rev-vdW-DF2 gives CH2OH adsorbed on Ir(111) precovered with 1.9 (MeCp) per nm² (1.61 nm² cell) a smallest bond length between C of the adsorbate and Ir of the surface of 2.09 Å, a d(C–H) in the adsorbate of 1.10 Å, a d(C–O) in the adsorbate of 1.47 Å and a d(O–H) in the adsorbate of 0.98 Å.